Q: What does B2GP-PLYP-D3(BJ)//ωB97X-D3(BJ) give for gaseous NbH (name: niobium monohydride) (remark: not checked against measurements)?
A: The IP_vert is 6.99 eV and the adiabatic ionization potential is 6.98 eV.

Task: estimate the transition-state theory on r²SCAN+rVV10 result for the reaction [C7H17NO2Si]H* + MoO2Cl2 → [C7H17NO2Si]MoO2Cl* + HCl at a full inhibitor layer of (3-aminopropyl)triethoxysilane (bound by APTES + H* → SiC7H18NO2* + C2H6O; 1.4 per nm²) on amorphous SiO₂ with 4.1 OH per 100 Å² of surface (1.45 nm² periodic slab, gas held at 10 Pa) (remark: not checked against measurements; one patch of a glass that a learned potential made; the slab has a lower form; with estimated vibrations).
Answer: log10 of the prefactor of the reaction from the adsorbed state in s⁻¹ at 400 °C 14.5 and log10 of the surface reaction rate constant relative to the adsorbed state, k in s⁻¹, T = 400 °C 5.1

Task: estimate the r2SCAN meta-GGA result for an O monovacancy in anatase TiO₂ (I4₁/amd) (charge +2, atom: O with 3 Ti at 1.83 to 2.05 Å, 2.4 Å from the defect).
Answer: QTAIM atomic charge of O in the ground state -1.17 e and change in O Bader charge relative to the perfect crystal -0.01 e

Q: What does harmonic transition-state theory on r²SCAN+rVV10//rev-vdW-DF2 give for the reaction MoH2(cyclo[CCHCHCHCH])(Cp)* → MoH2(Cp)* + cyclo[CCHCHCHCH]* on Mo(321) (remark: the same calculation in rev-vdW-DF2 missed its lab check on barriers)?
A: The log10 of the rate constant of the forward reaction in s⁻¹ at 200 °C is 8.3, the log10 of the rate constant of the forward reaction in s⁻¹ at 300 °C is 9.1, the log10 of the rate constant of the forward reaction in s⁻¹ at 400 °C is 9.7 and the log10 k_b (s⁻¹ per site, unit coverages) at 300 °C is 4.6.

Q: What does PBE0-D3(BJ)//ωB97X-D3(BJ) give for gaseous SnBr2 (name: tin dibromide) (remark: not checked against measurements)?
A: The IP_vert is 9.54 eV, the adiabatic ionization potential is 9.38 eV, the E(neutral) − E(anion) with both at the neutral equilibrium geometry is 1.49 eV, the adiabatic electron affinity (AEA) is 1.73 eV and the negative-ion vertical detachment energy is 1.83 eV.

Q: What does PBE0-D3(BJ) give for the gas-phase reaction Ru(acac)2(CO)2 → Ru(acac)(CO)2 + acac (acac: acetylacetonato) (remark: not checked against measurements)?
A: The DH_298 (bond dissociation enthalpy) is 295.1 kJ mol⁻¹ and the entropy change of the reaction at 298 K and 1 bar is 228 J/(mol K).

Q: What does r2SCAN meta-GGA give for hcp Re (remark: not checked against measurements; the lattice has imaginary phonons at 295 K in one or more functionals)?
A: The ρ₀λ product along a (constant mean free path approximation) is 7.23 ×10⁻¹⁶ Ω m², the c-axis ρ₀λ figure of merit in the constant-mean-free-path approximation is 4.54 ×10⁻¹⁶ Ω m² and the direction-averaged ρ₀λ product (constant mean free path approximation) is 6.04 ×10⁻¹⁶ Ω m².

Q: What does r²SCAN+rVV10 give for a free-standing (111) film of 5 cation layers cut from cubic P-43m HfO2 (with 4 H2O taken up on each face per 44 Å² cell) (remark: not checked against measurements; the film left that phase as it relaxed, and what it became depends on the search; some molecules are loosely bound and turn easily; sensitive to the arrangement of H)?
A: The mean d(M–O_3c) on the higher-E_vac face is 2.09 Å, the average Bader charge of O bonded to 3 cations at the surface with the higher vacuum level is -1.32 e, the mean d(M–O_4c) on the higher-E_vac face is 2.21 Å, the average Bader charge of O bonded to 4 cations at the surface with the higher vacuum level is -1.36 e, the average bond length of OH bonded to 1 cation on the surface with the higher vacuum level is 2.05 Å and the average OH Bader charge on the termination with the higher vacuum level (species bound to 1 cation) is -0.67 e.